O vacancy with 2 Al in place of Hf and Zr beside it near the interface of orthorhombic Hf0.5Zr0.5O2(100) on amorphous SiO2, 0.3 Å from interface 1, on the orthorhombic Hf$_{0.5}$Zr$_{0.5}$O$_{2}$ side by HSE06 (remark: one site in one model; involves a charge at which the stack's own anions bond to each other; this method missed its lab check) → transition level above valence band of orthorhombic Hf0.5Zr0.5O2 (+2/0) 1.53 eV